Computed values

rhombohedral Mg5HgSSe5 (space group R3, No. 146) | PET-MAD-S 1.6 (machine-learned potential) | bulk modulus: 48 GPa